{"compound": "cubic Nb8RuRh7Ge8 (niobium ruthenium rhodium germanide)", "space_group": "#216", "method": "DFT-r2SCAN", "mean formation energy of a set of vacancies [eV]": 2.33}
{"compound": "orthorhombic LaWN2 (lanthanum tungsten nitride)", "space_group": "#62", "method": "DFT-r2SCAN", "crystal density [g/cm³]": 10.55, "signed distance to the hull of all other phases (positive above) [meV atom⁻¹]": 214, "cohesive energy E_c [eV/atom]": 6.39, "N(E_F) [per eV per atom]": 0.09}
{"compound": "tetragonal TiSnO3", "space_group": "P4mm", "method": "r²SCAN+rVV10", "rigidity modulus [GPa]": 45, "Young modulus [GPa]": 115}
{"compound": "monoclinic W2Pd intermetallic", "space_group": "#12", "method": "DFT-r2SCAN", "ΔE_f [eV/atom]": 0.03}